Simulation summary

Task: estimate the TASK on r²SCAN+rVV10 geometries result for a zero-bias MIM junction of FE Hf$_{0.5}$Zr$_{0.5}$O$_2$(001) (Pca2_1) with Mo(110) on both sides (up-polarized monodomain film of 8 cation planes, chemically ordered, abrupt contacts, mismatch taken up by straining the bcc Mo, cubic fluorite as the zero of P, top contact with a complete Y layer replacing the outermost cations and 1/2 O missing per cation replaced) (remark: not checked against measurements).
Answer: top-interface n-type SBH change from its stoichiometric value -0.74 eV

Task: estimate the LDA on r²SCAN+rVV10 geometries result for a polar orthorhombic Hf$_{0.5}$Zr$_{0.5}$O$_2$(111) thin film (space group Pca2_1) with platinum (111) top and bottom electrodes shorted together (6 cation planes thick, ordered alloy, fcc Pt strained to fit the film, abrupt single-domain model, polarization counted from cubic fluorite, with Si in place of all the outermost cations at its top interface, polarized toward the top interface) (remark: not checked against measurements; an electrode reconstructed; rough, as the potential in the film isn't linear; an electrode reconstructed in the reference capacitor).
Answer: top-interface n-type SBH change from its stoichiometric value -0.56 eV

Task: estimate the LDA on r²SCAN+rVV10 geometries result for a short-circuited Mo(110)/wurtzite Al$_{0.67}$Sc$_{0.33}$N(0001)/Mo(110) capacitor (8 cation planes thick, ordered alloy with zigzag chains of the rarer cation, bcc Mo strained to fit the film, abrupt single-domain model, with Hf in place of all the outermost cations at its top interface, polarized away from the top interface) (remark: not checked against measurements).
Answer: top-interface n-type SBH change from its stoichiometric value -0.08 eV

Q: What does PBEsol on r²SCAN+rVV10 geometries give for a shorted thin-film capacitor of wurtzite-structured Al$_{0.67}$Sc$_{0.33}$N(0001) with Ti-terminated TiN(111) as top and bottom electrodes (8 cation planes thick, ordered alloy with zigzag chains of the rarer cation, rock-salt TiN strained to fit the film, abrupt single-domain model, with Sc in place of all the outermost cations at its top interface, polarized away from the top interface) (remark: not checked against measurements; the electrode is strained by up to 5.6%; carriers spilled into the film in r2SCAN+rVV10, so barriers and fields reflect a pinned band edge, not the interface)?
A: The top-interface n-type SBH change from its stoichiometric value is -1.15 eV.

Q: What does RPBE on r²SCAN+rVV10 geometries give for a zero-bias MIM junction of FE ZrO$_2$(111) (Pca2_1) with Ru(0001) on both sides (6 cation planes thick, hcp Ru strained to fit the film, abrupt single-domain model, polarization counted from cubic fluorite, with 1/2 N added for each outermost cation at its top interface, polarized toward the top interface) (remark: not checked against measurements)?
A: The top-interface n-type SBH change from its stoichiometric value is 0.17 eV.

Q: What does LDA on r²SCAN+rVV10 geometries give for a zero-bias MIM junction of FE ZrO$_2$(001) (Pca2_1) with W(110) on both sides (8 cation planes thick, bcc W strained to fit the film, abrupt single-domain model, polarization counted from cubic fluorite, with 1/2 O removed for each outermost cation at its top interface, polarized toward the top interface) (remark: not checked against measurements)?
A: The top-interface n-type SBH change from its stoichiometric value is -0.53 eV.

Q: What does LDA on r²SCAN+rVV10 geometries give for a short-circuited TiN(111)/ZrO$_2$(001)/TiN(111) capacitor with a polar Pca2_1 film and Ti-terminated electrodes (8 cation planes thick, rock-salt TiN strained to fit the film, abrupt single-domain model, polarization counted from cubic fluorite, with 1/2 O removed and 1/2 N added for each outermost cation at its top interface, polarized toward the top interface) (remark: not checked against measurements; a band edge is near the Fermi level in r2SCAN+rVV10, so carriers may spill into the film; electrons in the film probably pin an interface's barrier; a band edge is near the Fermi level in r2SCAN+rVV10, so carriers may spill into the film in the reference capacitor; electrons in the film probably pin an interface's barrier in the reference capacitor)?
A: The top-interface n-type SBH change from its stoichiometric value is -0.06 eV.

Q: What does r²SCAN+rVV10 give for a short-circuited TaN(111)/Hf$_{0.5}$Zr$_{0.5}$O$_2$(001)/TaN(111) capacitor with a polar Pca2_1 film and Ta-terminated electrodes (8 cation planes thick, ordered alloy, rock-salt TaN strained to fit the film, abrupt single-domain model, polarization counted from cubic fluorite, with 1 O added for each outermost cation at its top interface, polarized away from the top interface) (remark: not checked against measurements; an electrode reconstructed in the reference capacitor)?
A: The top-interface n-type SBH change from its stoichiometric value is -0.13 eV.

Task: estimate the RPBE on r²SCAN+rVV10 geometries result for a polar orthorhombic Hf$_{0.5}$Zr$_{0.5}$O$_2$(001) thin film (space group Pca2_1) with silicon-terminated CoSi$_2$(001) top and bottom electrodes shorted together (8 cation planes thick, ordered alloy, fluorite-type CoSi2 strained to fit the film, abrupt single-domain model, polarization counted from cubic fluorite, with 1/2 O added for each outermost cation at its top interface, polarized away from the top interface) (remark: not checked against measurements; the electrode is strained by up to 5.1%).
Answer: top-interface n-type SBH change from its stoichiometric value 0.92 eV

Task: estimate the TASK on r²SCAN+rVV10 geometries result for a zero-bias MIM junction of FE HfO$_2$(111) (Pca2_1) with Ru(0001) on both sides (6 cation planes thick, hcp Ru strained to fit the film, abrupt single-domain model, polarization counted from cubic fluorite, with 1 O removed for each outermost cation at its top interface, polarized toward the top interface) (remark: not checked against measurements).
Answer: top-interface n-type SBH change from its stoichiometric value -0.88 eV

Task: estimate the PBEsol on r²SCAN+rVV10 geometries result for a zero-bias MIM junction of FE ZrO$_2$(001) (Pca2_1) with Mo(110) on both sides (8 cation planes thick, bcc Mo strained to fit the film, abrupt single-domain model, polarization counted from cubic fluorite, with 1/2 N added for each outermost cation at its top interface, polarized away from the top interface) (remark: not checked against measurements).
Answer: top-interface n-type SBH change from its stoichiometric value 0.09 eV

Task: estimate the RPBE on r²SCAN+rVV10 geometries result for a short-circuited Pt(111)/wurtzite AlN(0001)/Pt(111) capacitor (8 cation planes thick, fcc Pt strained to fit the film, single domain, with 1/3 O added for each outermost cation at its top interface, polarized away from the top interface) (remark: not checked against measurements; an electrode reconstructed; an interface reacted; an electrode reconstructed in the reference capacitor).
Answer: top-interface n-type SBH change from its stoichiometric value -0.14 eV

Task: estimate the r²SCAN+rVV10 result for a zero-bias MIM junction of FE Hf$_{0.5}$Zr$_{0.5}$O$_2$(001) (Pca2_1) with W(110) on both sides (8-cation-plane ordered film, bcc W strained to the film lattice, abrupt single-domain model, cubic fluorite as the zero of polarization, at the top interface every outermost cation replaced by Ta and 1/2 O added for each, P directed away from the top interface) (remark: not checked against measurements).
Answer: top-interface n-type SBH change from its stoichiometric value 0.48 eV

Task: estimate the TASK on r²SCAN+rVV10 geometries result for a polar orthorhombic Hf$_{0.5}$Zr$_{0.5}$O$_2$(111) thin film (space group Pca2_1) with rhodium (111) top and bottom electrodes shorted together (6 cation planes thick, ordered alloy, fcc Rh strained to fit the film, abrupt single-domain model, polarization counted from cubic fluorite, with 1/2 N added for each outermost cation at its top interface, polarized toward the top interface) (remark: not checked against measurements).
Answer: top-interface n-type SBH change from its stoichiometric value 0.22 eV

Q: What does RPBE on r²SCAN+rVV10 geometries give for a short-circuited RuO$_2$(100)/Hf$_{0.5}$Zr$_{0.5}$O$_2$(001)/RuO$_2$(100) capacitor with a polar Pca2_1 film and O-terminated electrodes (8 cation planes thick, ordered alloy, rutile RuO2 strained to fit the film, abrupt single-domain model, polarization counted from cubic fluorite, with 1/2 O removed for each outermost cation at its top interface, polarized away from the top interface) (remark: not checked against measurements; sensitive to spin; sensitive to spin in the reference capacitor; the reference film became distorted at an interface)?
A: The top-interface n-type SBH change from its stoichiometric value is -1.42 eV.

Task: estimate the PBEsol on r²SCAN+rVV10 geometries result for a zero-bias MIM junction of FE HfO$_2$(001) (Pca2_1) with Mo(110) on both sides (thickness 8 cation planes, bcc Mo matched in-plane to the film, ideal abrupt single-domain model, P measured from the cubic fluorite reference, per outermost cation at the top interface 1/2 O taken out and 1/2 N put in, P directed at the top interface) (remark: not checked against measurements).
Answer: top-interface n-type SBH change from its stoichiometric value -0.77 eV